Computed values

We ran transition-state theory on rev-vdW-DF2//r2SCAN+rVV10 on the etch step (*Ge)GeCl3 → *GeCl + GeCl2(g) (GeCl2 leaving; once the site has reacted with 2 Cl2) on Cl-terminated Si0.5Ge0.5(100)-(2×1) surface with one Cl per dimer atom (site with one Ge initially bonded to three Cl (2.17, 2.17, 2.18 Å) and one Ge (2.57 Å), cell area 1.22 nm²) (remark: r2SCAN+rVV10 missed its lab check on barriers; a lower path may exist; includes the strain of a crowded layer; one random arrangement of the alloy) and found that its log10 of the barrier-crossing rate constant in s⁻¹ at 25 °C is 8.6, its log10 of the barrier-crossing rate constant in s⁻¹ at 250 °C is 10.6 and its log10 of the barrier-crossing rate constant in s⁻¹ at 600 °C is 11.7.

We ran transition-state theory on HSE06-D3(BJ)//r2SCAN+rVV10 on the reaction O-SiH(NMe2)2* → O-SiH(NMeCH2)* + HNMe2 (hydrogen transfer between ligands; following O-H* + SiH(NMe2)3 → O-SiH(NMe2)2* + HNMe2; the grafted Si is bonded to one O of the surface) on α-cristobalite SiO2(101) with 4.9 single silanols per nm² (1.63 nm² cell) (remark: not checked against measurements; a lower path may exist) and found that its log₁₀ of the first-order rate constant for barrier crossing at 100 °C, in s⁻¹ is -21.1, its log₁₀ of the first-order rate constant for barrier crossing at 200 °C, in s⁻¹ is -14.0, its log₁₀ of the first-order rate constant for barrier crossing at 300 °C, in s⁻¹ is -9.4 and its log₁₀ of the first-order rate constant for barrier crossing at 400 °C, in s⁻¹ is -6.1.

We ran transition-state theory on HSE06-D3(BJ)//r2SCAN+rVV10 on the reaction SiH2Cl2(g) → SiH2Cl* + Cl* (dissociative adsorption; the two halves go to the two atoms of one dimer) at whichever two nearby dimer atoms give the lowest path (bare Si and bare Si) on 2×1-reconstructed clean Si(001) surface at +1.5% biaxial in-plane strain (surface cell area 2.44 nm²) (remark: r2SCAN+rVV10 missed its lab check on barriers; a barrierless path may exist) and found that its log10 of the rate constant in s⁻¹ from the adsorbed state at 800 °C is 11.5 and its log10 of the rate constant in s⁻¹ from the adsorbed state at 1000 °C is 11.5.